DFT results

Calculations on the elementary step CH₃CH₂CH₂CH₂* + * → CH₃CH₂CH₂CH* + H* on Mo(110) with optB88-vdW//rev-vdW-DF2 (remark: the same calculation in rev-vdW-DF2 missed its lab check) yield an energy barrier for the surface reaction from the adsorbed initial state of 0.65 eV.
Calculations on the reaction CF3C(O)O* → CF2C(O)O* + F* on Rh(211) with RPBE//rev-vdW-DF2 yield an energy barrier for the surface reaction from the adsorbed initial state of 1.63 eV.
With RPBE//rev-vdW-DF2, we obtain for decomposition of adsorbed COOH to adsorbed CO and adsorbed OH on the Co(0001) surface (remark: the saddle is mainly another motion than the bond's breaking) an energy barrier for the surface reaction from the adsorbed initial state of 0.29 eV.
With optB88-vdW//rev-vdW-DF2, we obtain for the elementary step CH₃CHI* + * → CH₂CHI* + H* on Ru(0001) (remark: the same calculation in rev-vdW-DF2 missed its lab check; a reactant or product has no intact minimum; further bonds break past the saddle; the top lies below the separated reactants or products) an energy barrier for the surface reaction from the adsorbed initial state of -0.06 eV.
Calculations on C₂H₄(a) → 2 CH₂(a) over the Si/Ti-terminated Ti₅Si₃(0001) facet with optB88-vdW//rev-vdW-DF2 (remark: the same calculation in rev-vdW-DF2 missed its lab check; the program warned about an electronic state) yield an energy barrier for the surface reaction from the adsorbed initial state of 1.25 eV and a transition-state energy relative to the gas-phase reactant of -0.61 eV.
Calculations on the dissociation of adsorbed CH₃I into adsorbed CH₃ and I on the Al/Sc-terminated Al₃Sc(111) surface with optB88-vdW//rev-vdW-DF2 (remark: the same calculation in rev-vdW-DF2 missed its lab check) yield an energy barrier for the surface reaction from the adsorbed initial state of 0.64 eV and a transition-state energy relative to the gas-phase reactant of -0.17 eV.
Calculations on N atom transfer from adsorbed HCN to the Si-terminated (112) surface of tetragonal MoSi₂, leaving CH* with RPBE//rev-vdW-DF2 (remark: the surface itself rearranges) yield an energy barrier for the surface reaction from the adsorbed initial state of 1.06 eV and a transition-state energy relative to the gas-phase reactant of 0.17 eV.
Calculations on the reaction cyclo[CH(SiI3)CHCHCHCH]* → (Cp)* + SiI3* on Si-terminated CoSi2(111) with RPBE//rev-vdW-DF2 (remark: the reactant is unbound in this method, so this means little) yield an energy barrier for the surface reaction from the adsorbed initial state of 1.09 eV.
With RPBE//rev-vdW-DF2, we obtain for decomposition of adsorbed COOH to adsorbed CO and adsorbed OH on the Ir(211) surface an energy barrier for the surface reaction from the adsorbed initial state of 0.41 eV.
With rev-vdW-DF2, we obtain for the decomposition of adsorbed CH₃NH to adsorbed CH₂NH and adsorbed H on silicon-terminated TiSi(210) (indexed with b < c < a) (remark: this method missed its lab check) an energy barrier for the surface reaction from the adsorbed initial state of 0.93 eV.
With optB88-vdW//rev-vdW-DF2, we obtain for MoONCl₃* decomposition to MoONCl₂* + Cl* over Mo/N-terminated β-Mo₂N(001) (remark: the same calculation in rev-vdW-DF2 missed its lab check) an energy barrier for the surface reaction from the adsorbed initial state of 0.26 eV.
With r²SCAN+rVV10//rev-vdW-DF2, we obtain for CH₃N(CH₂)CCHN(CH₂)CH₂* -> CH₃N(CH)CCHN(CH₂)CH₂* + H* on δ-Ni₂Si(100) with Ni termination, in the b < a < c setting (remark: the same calculation in rev-vdW-DF2 missed its lab check) an energy barrier for the surface reaction from the adsorbed initial state of 0.51 eV.
Calculations on the elementary step Al(CH₃)₂ClF* + * → Al(CH₃)ClF* + CH₃* on Al-terminated RuAl(100) with r²SCAN+rVV10//rev-vdW-DF2 (remark: the same calculation in rev-vdW-DF2 missed its lab check) yield an energy barrier for the surface reaction from the adsorbed initial state of 0.53 eV.
Calculations on the elementary step BHI₂* + * → BI₂* + H* on Cu(111) with rev-vdW-DF2 (remark: this method missed its lab check; only an estimate, as no saddle converged; the top lies below the separated reactants or products) yield an energy barrier for the surface reaction from the adsorbed initial state of -0.07 eV and a transition-state energy relative to the gas-phase reactant of -0.71 eV.
With RPBE//rev-vdW-DF2, we obtain for Si–F bond scission in SiF* to give Si* and F* on Ni/Si-terminated NiSi(111) (remark: the surface itself rearranges; only an estimate, as no saddle converged) an energy barrier for the surface reaction from the adsorbed initial state of 1.00 eV.
With r²SCAN+rVV10//rev-vdW-DF2, we obtain for the reaction COOH* → CO* + OH* on Al/Ni-terminated NiAl(110) (remark: the same calculation in rev-vdW-DF2 missed its lab check) an energy barrier for the surface reaction from the adsorbed initial state of 0.56 eV.
With rev-vdW-DF2, we obtain for the elementary step AlH(CH₃)Br* + * → AlHBr* + CH₃* on Al-terminated Al₃Ti(110) (remark: this method missed its lab check; the saddle is mainly another motion than the bond's breaking) an energy barrier for the surface reaction from the adsorbed initial state of 0.49 eV and a transition-state energy relative to the gas-phase reactant of -1.35 eV.
Calculations on H loss from Ta(NH₂)Cl* to give Ta(NH)Cl* and H* on the N-terminated (10-11) facet of epsilon-TaN with optB88-vdW//rev-vdW-DF2 (remark: the same calculation in rev-vdW-DF2 missed its lab check) yield an energy barrier for the surface reaction from the adsorbed initial state of 0.90 eV.
Calculations on Ti(NH₂)Cl₃* → TiCl₃* + NH₂* on N/Ti-terminated TiN(100) with r²SCAN+rVV10//rev-vdW-DF2 (remark: the same calculation in rev-vdW-DF2 missed its lab check) yield an energy barrier for the surface reaction from the adsorbed initial state of 1.89 eV.
Calculations on the reaction CH3NH* → CH3N* + H* on Al-terminated γ-TiAl(110) with r²SCAN+rVV10//rev-vdW-DF2 (remark: the same calculation in rev-vdW-DF2 missed its lab check; the slab's lower magnetic state isn't used) yield an energy barrier for the surface reaction from the adsorbed initial state of 0.87 eV.
Calculations on the surface reaction SiCl₂CH₃(ads) → SiClCH₃(ads) + Cl(ads) on C49-TiSi₂(021) with Si termination (lattice parameters a < c < b) with r²SCAN+rVV10//rev-vdW-DF2 (remark: the same calculation in rev-vdW-DF2 missed its lab check; the saddle is mainly another motion than the bond's breaking) yield an energy barrier for the surface reaction from the adsorbed initial state of 0.66 eV.
With optB88-vdW//rev-vdW-DF2, we obtain for H atom transfer from adsorbed SiHCl₂ to the Si-terminated (112) surface of tetragonal WSi₂, leaving SiCl₂* (remark: the same calculation in rev-vdW-DF2 missed its lab check) an energy barrier for the surface reaction from the adsorbed initial state of 0.62 eV.
Calculations on the dissociation of adsorbed SiCl₂SiCl₃ to adsorbed SiCl₃ and SiCl₂ on Sc/Si-terminated ScSi(010) (c < a < b setting) with r²SCAN+rVV10//rev-vdW-DF2 (remark: the same calculation in rev-vdW-DF2 missed its lab check; a bond is so stretched that an adsorbate may be little more than its pieces; only an estimate, as no saddle converged; further bonds break past the saddle) yield an energy barrier for the surface reaction from the adsorbed initial state of 0.36 eV.
With optB88-vdW//rev-vdW-DF2, we obtain for Al(C₂H₅)₃Cl* → Al(C₂H₅)₂Cl* + C₂H₅* on Al/Co-terminated CoAl(110) (remark: the same calculation in rev-vdW-DF2 missed its lab check; close to its periodic image, so may depend on the cell's size; the barrier may be too low, as DFT didn't follow the whole path) an energy barrier for the surface reaction from the adsorbed initial state of 0.08 eV.
Calculations on the reaction SiHF* → SiF* + H* on Si-terminated MnP-type RhSi(011) (axes b < a < c) with r²SCAN+rVV10//rev-vdW-DF2 (remark: the same calculation in rev-vdW-DF2 missed its lab check) yield an energy barrier for the surface reaction from the adsorbed initial state of 0.45 eV.
With r²SCAN+rVV10//rev-vdW-DF2, we obtain for the reaction Ru(tmm)* → Ru* + tmm* on Ru/Si-terminated CsCl-type RuSi(110) (tmm: trimethylenemethane) (remark: the same calculation in rev-vdW-DF2 missed its lab check) an energy barrier for the surface reaction from the adsorbed initial state of 1.97 eV.
Calculations on the elementary step CH₃NHCH₂CH* + * → CH₃NHCH₂C* + H* on Ni(111) with rev-vdW-DF2 (remark: this method missed its lab check) yield an energy barrier for the surface reaction from the adsorbed initial state of 0.42 eV.
Calculations on the reaction AlH(dmap)* → AlH* + dmap* on Al-terminated θ-CuAl2(001) (dmap: 1-dimethylamino-2-propoxide) with RPBE//rev-vdW-DF2 (remark: DFT didn't follow the whole path) yield an energy barrier for the surface reaction from the adsorbed initial state of 1.38 eV.